Calculated properties

* HfZr₂S₃Se₃, neutral vacant Zr site (site 2 of 2) in a sheet, 27-atom cell: HSEsol (remark: doubtful) electron affinity 4.73 eV
* FePt₂Au (112̄0) surface [R3̄m, No. 166], 4.1 Å film: r2SCAN surface energy 1.83 J/m2
* CrPd9Ag2 [P4/mmm], Cd substituting for Pd (site 1 of 4), 1 in 18: HISS (remark: not the ground state) density of states within about 0.4 eV of the Fermi level 0.347 states/eV per atom, spin polarisation near the Fermi level 19.43 %, largest spin moment on one atom 3.690 μB
* wurtzite zinc sulfide [P6₃mc, No. 186], Mo at the Zn position, 1 in 18: HSE06 theoretical widest gap near the Fermi level 1.931 eV, theoretical gap between filled and empty levels 1.393 eV; vs measured: undoped ZnS (2H, P63mc): band gap = 3.91 eV (2 K, gap at Gamma)
* Ti2PtAgAl2 [P-6m2], (11-20) surface, 8.8 Å film: optB88-vdW (remark: doubtful: it includes the strain energy of another functional's geometry) surface energy 1.66 J/m2
* melilite-type Ba₂MgGe₂O₇, Cl at the O position (next to 1 Ge), 1 in 14: HSE06 substitution energy 3.41 eV
* In₄BSb₅ [Cm, No. 8], Ga at the In position (site 1 of 2), 1 in 12: HSE06 density of states within about 0.4 eV of the Fermi level 0.028 states/eV per atom
* RbAuI₄O₁₂ [C2, No. 5], neutral vacant I site (site 2 of 2), 36-atom cell: r2SCAN net spin moment of the cell 1 μB
* SrPd4Bi2 [P42/mnm], (100) surface, 12.3 Å film: r2SCAN mean distance to the nearest neighbour 2.800 Å, distance between the film's outermost nuclei 12.26 Å, shortest distance between two atoms 2.683 Å
* W₃B₂ [P4/mbm, No. 127], C at the B position, 1 in 12: r²SCAN+SOC density of states within about 0.4 eV of the Fermi level 0.416 states/eV per atom
* PdNi₂ (101̄0) surface [P3̄m1, No. 164], 9.0 Å film: r2SCAN work function 4.65 eV
* Pd₃Au₄ (010) surface [Immm, No. 71], 7.9 Å film: MS0 (remark: doubtful: it includes the strain energy of another functional's geometry) surface energy 1.52 J/m2
* MnRu2Sn [Fm-3m]: r²SCAN+rVV10 (remark: not the ground state) formation energy -0.23 eV/atom
* Mo₄SSeTe₆ [Cm, No. 8], neutral vacant Te site (site 5 of 6), 24-atom cell, from the pure elements: HSE06 (remark: doubtful: it includes the strain energy of another functional's geometry) formation energy 2.72 eV
* KNaSmTaO5 [P4/nmm]: PBEsol theoretical band gap 0.00 eV
* Mo₂IrRh [Pmm2, No. 25], neutral Rh-on-Mo antisite defect (site 1 of 2), 32-atom cell: r²SCAN+SOC density of states within about 0.4 eV of the Fermi level 0.696 states/eV per atom